Compound  Space group  Case  Functional  Remark  Result
CuAl2  I4/mcm  Nb on Cu's site  PBEsol on r2SCAN geometries  not checked against measurements  heat of solution of niobium (references: bulk Nb and bulk Cu) 1.85 eV
CCHCHCHCC* → CCHCHCHC* + C* step on the Si-terminated (210) surface of TiSi (axes b < c < a)  -  -  optB88-vdW//rev-vdW-DF2  the same calculation in rev-vdW-DF2 missed its lab check  barrier height from the adsorbed reactant to the transition state 1.21 eV
single-layer MoS2  -  one impact of a neutral 25 eV Ne atom, normal incidence (polar angle 0°), impact parameter 0.1 Å to the highest Mo atom and 1.77 Å and 1.80 Å to two top-layer S atoms, slab temperature 0 K, depths below the host's topmost atom, negative above  r2SCAN molecular dynamics  one trajectory, not a mean  potential energy gained by the system at time 32.2 fs 8.69 eV; potential energy gained by the system at time 40.3 fs 9.69 eV; potential energy gained by the system at time 47.9 fs 10.74 eV; potential energy gained by the system at time 55.2 fs 11.14 eV; potential energy gained by the system at time 98.4 fs 11.07 eV; potential energy gained by the system at time 685.4 fs 7.53 eV
short-circuited RuAl(110)/Hf0.5Zr0.5O2(001)/RuAl(110) capacitor with a ferroelectric Pca2_1 film  -  8 cation planes thick, ordered alloy, CsCl-type RuAl strained to fit the film, abrupt single-domain model, polarization counted from cubic fluorite, with 1/2 O removed for each outermost cation at its top interface, polarized toward the top interface, planes counted from the interface that the polarization points away from  r2SCAN+rVV10  not checked against measurements  average cation charge from Bader analysis in cation layer 1 2.49 e; average cation charge from Bader analysis in cation layer 2 2.67 e; average cation charge from Bader analysis in cation layer 3 2.67 e; average cation charge from Bader analysis in cation layer 4 2.67 e; average cation charge from Bader analysis in cation layer 5 2.67 e; average cation charge from Bader analysis in cation layer 6 2.67 e
gas-phase oxidative addition CuCp + HCl → CuHCpCl  -  -  ωB97X-D3(BJ)  -  ΔS‡(298 K, 1 bar) from separated reactants on the triplet surface -102.2 J/(mol K); zero-point correction to the triplet barrier height measured from the separated reactants -8.9 kJ/mol
GaP (F-43m) with Si replacing 1.56% of the P atoms (3.9×10²⁰ cm⁻³)  -  without spin-orbit coupling, periodic arrangement of neutral dopant atoms, undoped bulk r2SCAN cell dimensions  LAK on r2SCAN geometries  not checked against measurements  p/N_A 1
wurtzite gallium nitride  P63mc  (Fe_Ga–Zn_Ga) defect complex, charge 0, spin 2, about C1 symmetry, nucleus: Ga with 4 N at 1.94 to 1.96 Å, 3.2 Å from the atom with the most spin  PBEsol on HSE06 geometries  the isotropic part lacks core polarization  ⁶⁹Ga isotropic hyperfine coupling 22.2 MHz; ⁶⁹Ga anisotropic hyperfine parameter b (A∥ = a + 2b) 2.31 MHz
Au at an Zr site in a-Zr41Si11N48  -  average over sites  PBEsol on r2SCAN geometries  not checked against measurements; a learned potential made the glass; some hops differ from the host atom's; only 2 sites gave a value; sites were chosen for an easy hop of the host's atom  binding energy with an adjacent zirconium vacancy, positive when binding is favorable -0.54 eV; vacancy-hop activation energy relative to Zr self-diffusion (migration barrier difference minus binding energy) -1.81 eV
theta-Al2O3  C2/m  Hf on Al's site, on the Al site with 6 O neighbours at a mean 1.93 Å, net spin 0 μB at charge +1 and 1 μB at charge 0  HSE  -  transition level ε(+/0) measured from the VBM 5.66 eV; transition level ε(+/0) measured down from the CBM 0.91 eV
clean C54 TiSi2(001) surface  -  surface Ti atom (bonded to H and 8 Si; level with the adsorbate-free surface's top heavy atom) beside intact adsorbed SiH3(NiPr2), coverage 0.64 × 10¹⁴ cm⁻²  RPBE ΔSCF on r2SCAN+rVV10 geometries  its lab check passed, but had no case like this; the thin slab distorts; the surface is metastable, as it has a lower form; its calibration, in a metal, may not carry over; a bond of the surface opens  Ti 2p3/2 binding energy (referenced to the Fermi level, calibrated to one measured line) 453.81 eV
Si(110) surface with all other surface sites capped by H  -  reaction SiH2Cl2(g) → SiH2Cl* + Cl* (dissociative adsorption) at two top atoms that face each other across a trough (bare Si and bare Si), 1.25 nm² simulation cell  r2SCAN+rVV10  -  TS distance between the two Si atoms that become bonded 3.39 angstrom; transition-state interatomic distance of the Cl–Si bond made in the reaction 2.53 angstrom; TS bond length of the Si–Cl bond that is cleaved 2.15 angstrom; minimum possible magnitude of the imaginary frequency at the saddle point 84 cm^-1
Sb2Te3  -  recoiling Te atom, tetradymite structure, bonded to 3 Sb, 140-atom cell at 0 K, at r2SCAN+rVV10's lattice, kicked along [0.93 -1 0.07 -0.01], 36° from pointing at a bonded neighbour, on a line that passes 1.8 Å from the Sb atom 2.4 Å ahead, one trajectory after a recoil of 8.29 eV  r²SCAN  not checked against measurements  stored energy of the relaxed damage 3.39 eV
rhombohedral bismuth telluride  R-3m  Na_Bi center  DD-RSH-CAM  a further charge may be stable; this method missed its lab check  highest stable charge state 0.00 e; lowest stable defect charge state -2 e
interstitial O near the a-HfO2/a-InGaZnO4 interface  -  0.7 Å into the amorphous InGaZnO4 from interface 1, bonded to 1 In + 1 O at charge +1, bonded to 1 Ga + 1 In + 1 Zn at charge -2, Fermi level at the VBM of amorphous InGaZnO4, against O2 molecules  HISS  one site in one model; not checked against measurements  formation energy, charge state +1 -1.14 eV; formation energy, charge state 0 0.86 eV
reaction Mo(CH3C(CH2)(CH3)N)((CH3)3CN)* → Mo((CH3)3CN)* + CH3C(CH2)(CH3)N* on Mo/Si-terminated tetragonal MoSi2(110)  -  -  optB88-vdW//rev-vdW-DF2  this method puts whole depositions too far uphill  ΔE_r (each adsorbed species calculated separately) 0.76 eV
gas-phase ligand exchange Ni(acac)2 + SiH(CH3)3 → NiH(acac) + Si(CH3)3(OC(CH3)(CHC(CH3)(O)))  -  acac: acetylacetonate  transition-state theory with Eckart tunneling on ωB97M-V//ωB97X-D3(BJ)  not checked against measurements; a ground state's spin is unsure  log10 of the ratio of reaction rate to collision rate at 100 °C in the high-pressure limit -16.3; log10 of the ratio of reaction rate to collision rate at 200 °C in the high-pressure limit -14.3; log10 of the ratio of reaction rate to collision rate at 300 °C in the high-pressure limit -13.0; log10 of the ratio of reaction rate to collision rate at 400 °C in the high-pressure limit -12.1
Σ7(321)[-111] symmetric tilt GB of CsCl-type RuAl with Co replacing Al  -  GB solute coverage = 3.0 atoms nm⁻²  r2SCAN + Landauer transport  this method missed its lab check on pure metals' clean boundaries; what a magnetic solute adds depends strongly on the functional; may not be converged  specific resistance for spin-up electrons 2.24 fΩ m²; specific resistance for spin-down electrons 2.22 fΩ m²
rearranged form of bare monoclinic ZrO2(001), after adsorbing 11.2 HBr per nm²  -  removal of one surface atom as H2O(g), 1.07 nm² cell  HSE06//r2SCAN+rVV10  not checked against measurements; a rebuilt layer, which a real surface needn't reach; an upper bound  minimum removal energy over the sites sampled, any ligands coming from the surface 1.12 eV
amorphous Ga-Zn-O with Ga:Zn = 2:1  -  O atom (neighbours Ga at 1.86 Å (which has 4 O), Ga at 1.87 Å (4 O), Ga at 1.91 Å (4 O)), pristine, quenched model 7, 1 eV broadening, energies calibrated against the measured ZnO peak  r2SCAN with half a core hole  such values missed their lab check; a learned potential made the glass  onset energy of the oxygen K-edge NEXAFS spectrum at the 0.25 Mb level 533.05 eV; center of gravity of the O K-edge absorption from 528 to 548 eV 539.54 eV; energy of the 1st of 2 peaks in the oxygen K-edge X-ray absorption spectrum 537.2 eV; O K-edge NEXAFS peak energy (2nd peak out of 2) 543.1 eV
Ir(111) surface with a (2×2) overlayer of O in fcc hollows at 0.25 ML coverage  -  band of the antisymmetric C-H stretch of CH2 bonded to C and Ir (one mode per cell) at the reacting site after the step Pt(MeCp)Me3 → C9H15Pt* + H* (Pt(MeCp)Me3 dissociates at a C-H bond of the ring's methyl), slab model with a cell area of 1.0 nm²  GGA-PBEsol  such values missed their lab check in r2SCAN+rVV10; the product may have lower forms  harmonic wavenumber 3027 cm^-1
aqueous species TiCl3(OH)2(H2O)²⁻  -  spin doublet, distorted octahedral coordination  B3LYP-D4/C-PCM with no outer waters  -  shortest Ti–Cl bond distance 2.456 angstrom; maximum bond length r_max(Ti–Cl) 2.757 angstrom; bond length R(Ti–OH) 1.927 angstrom; bond length R(Ti–OH₂) 2.479 angstrom
bare rutile GeO2(110)  -  ordered monolayer of the carboxylic acid C9H18O2 (R-COOH → RCOO* + H*, R = octyl, H* on a surface anion)  rev-vdW-DF2  this kind of calculation missed its lab check; sensitive to the slab's thickness; at one density or more, protons moved, so the layer isn't quite the equation's product  most stable coverage by energy per molecule (among 2.8, 3.74 and 4.2) 3.74 molecules/nm²
wurtzite aluminum nitride  -  Na_Al center, charge state +2, S = 1, approximately C_3v symmetry  PBEsol on HSE06 geometries  the ground state is unsure; may be spin-contaminated  total aluminum spin population 0.04 electrons; total nitrogen spin population 1.90 electrons; total sodium spin population 0.06 electrons
an adatom of Li on free-standing monolayer 2H-MoTe2  -  -  HSE  may be a broken-symmetry spin state; such sites, shapes and spins missed their lab check  net spin magnetic moment (q = -1) 0.0 μB
bare (110) facet of InP  -  etch step COF2(g) → COF (on 1 P) + F (on 1 In) (COF2 breaking its C-F bond), in-plane supercell area: 1.47 nm2  ωB97M-V//r2SCAN+rVV10  not checked against measurements; the path starts from an adduct; the saddle covers only a later part of the step; the saddle covers only part of the step  activation energy of the reverse reaction 0.55 eV
H-terminated Ge(111) (one H per surface Ge atom)  -  etch step (*Ge)SiH2(OH) + HCl(g) → *GeH + SiH2Cl(OH)(g) (HCl breaking the last Si-Ge back bond), lateral cell size: 1.25 nm²  r2SCAN+rVV10  -  Si-Cl distance at the transition state (a bond that the reaction forms) 2.69 Å; Ge-H distance at the transition state (a bond that the reaction forms) 1.81 Å; scissile Cl–H bond length in the transition structure 1.79 angstrom; scissile Si–Ge bond length in the transition structure 2.74 angstrom; lower limit on the imaginary-mode frequency ν_i at the saddle point 577 cm^-1
solid Mn(C5H4tBu)2  -  molecular crystal, space group P21/c, 2 formula units per primitive cell  rev-vdW-DF2  this method missed its lab check on differences between like compounds; melting and decomposition are ignored; this method overstates metal-organics' vapor pressures, on average over tenfold; this functional's sublimation energies depend on the pseudopotentials  base-10 logarithm of the vapor pressure in Pa at 25 °C -1.3; base-10 logarithm of the vapor pressure in Pa at 50 °C 0.1; base-10 logarithm of the vapor pressure in Pa at 100 °C 2.4; base-10 logarithm of the vapor pressure in Pa at 150 °C 4.1; sublimation temperature at 1 Torr vapor pressure 367 K
the aqueous cleavage of the Si-N bond of SiF3-NHSiH3 (a cluster model of silicon nitride) by F⁻  -  4 further explicit waters, etchant at 1 mol/L, associative path  ωB97M-V/SMD//B3LYP-D4  this method missed its lab check; ωB97M-V's Si-N barriers are far below those from measured etch rates  gas-phase electronic contribution to the activation free energy at 25 °C 91.8 kJ/mol; implicit solvation contribution to the free energy barrier at 25 °C -46.3 kJ/mol; ΔZPE term of the free-energy barrier ΔG‡ at 25 °C -7.3 kJ/mol; thermal enthalpy correction to ΔG‡ (excluding ZPE) at 25 °C -6.3 kJ/mol; −TΔ‡S (25 °C) 13.9 kJ/mol
rearranged form of amorphous HfO2 with F, then modified (added HF: 0.8 per nm²)  -  recoil ejection of OH from the surface, COM kick to OH along the outward normal, E_recoil = 11.13 eV, 2 O-Hf bonds to slab, group's O at depth 2.52 Å from topmost atom, A_cell = 1.19 nm², T = 0 K, one run  r2SCAN molecular dynamics  a learned potential made the glass  maximum retarding force on the recoiling OH fragment 5.32 eV/Å; Δz of OH at F_max 1.61 angstrom; OH desorption angle, measured from the normal as it comes clear 31 °; E_∥ of OH as it clears the surface 0.39 eV; rovibrational kinetic energy of OH as it clears the surface 0.08 eV; total kinetic energy of the slab atoms at the moment the OH comes clear 1.90 eV
β-gallium(III) oxide  -  (Fe_Ga–Ge_Ga) defect complex, charge +1, spin 5/2, on the Ga site with 4 O at a mean 1.84 Å and the Ga site with 6 O at a mean 2.00 Å, about C1 symmetry, nucleus: Ge with 4 O at 1.75 to 1.77 Å, part of the defect, 3.51 Å from the atom with the most spin  DD-PBE0 on HSE06 geometries  the sign means little, as η is near 1  germanium-73 quadrupole coupling constant (QCC) 19.4 MHz
aqueous-phase scission of the Si-O linkage by HF with H3O⁺ in the Si(CH3)2(OH)-OSiH3 cluster representing a low-κ organosilicate dielectric  -  1 M pre-complexed etchant, +3 explicit H2O, direct reaction, no adduct formed  LC-ωPBE-D3(BJ)/SMD//B3LYP-D4  this method missed its lab check  transition-state free energy at 25 °C for silicon–fluorine bond formation, silicon–oxygen bond cleavage and 2 hydrogen transfers, referenced to infinitely separated reactants 84.9 kJ/mol
rutile titanium dioxide  P42/mnm  Mn_Ti center, charge 0, spin 3/2, about D2h symmetry, nucleus: Ti with 6 O at 1.92 to 2.00 Å, 3.56 Å from the atom with the most spin, mean of 4 alike  PBEsol on HSE06 geometries  -  ∫(ρ↑ − ρ↓) dV over the atom's Voronoi cell 0.009 electrons